the study of adsorption in HSE06 (starting from r²SCAN's structures) predicts that the zirconium thallium carbide MAX phase(0001) surface has an Ead of H using HSE06 of -1.597 eV.
RPA, on RPBE's structures predicts that the (001) surface of Pd6SnBi2 in I4mm has an OH adsorption energy E_ads calculated within the random-phase approximation (RPA) of 0.99 eV, a RPA adsorption energy of O of 2.03 eV and a RPA adsorption energy of O relative to that of OH of 1.04 eV.
PBEsol predicts that ThSr₂O₄ in Pbam has a V/N of 17 Å^3/atom.
r²SCAN gives Sr5Al3F19 in I4/m a V/N of 13 Å^3/atom.
r²SCAN+rVV10, without spin-orbit coupling, at 300 K predicts that Zn₂CdMgSe₄ in I4̄2m has an electron DOS mass of 0.15 m_e and a hole density-of-states effective mass of 1.87 m_e.
r²SCAN gives VTaN in P4/nmm an enthalpy of formation of -1.0 eV/atom.
r²SCAN gives the GaNi₅Fe₂(112) surface in P4/mmm a surface energy σ of 2.0 J m⁻².
r²SCAN predicts that the Nb₂TiZnO₈(010) surface in C2/c has an ionisation energy of 7.5 eV.
r²SCAN gives HoOF in R-3m an ε∞ (r2SCAN) of 3.24.
HSE06 gives Ti₉PbO₂₀ in C2/m a theoretical Eg (with SOC) of 3.12 eV.
r²SCAN, against HSE06's band edges predicts that a phosphorus-on-sulfur substitution in NaLa(SO₄)₂ (sodium lanthanum sulfate) in P1̄ has a deepest defect level measured from the nearest band edge of 2.10 eV, an acceptor ionization energy ΔEA from the valence band edge of 2.10 eV, a classical carrier capture barrier ΔEb of 2.33 eV and an acceptor PL peak energy of 3.83 eV.
r²SCAN gives AlZr₄N₂ in P6₃/mmc a volumetric mass density of 6.07 g/cm³, an energy relative to competing phases of 80 meV atom⁻¹, an E_coh of 6.39 eV/atom and a total density of states (TDOS) at EF of 0.57 per eV per atom.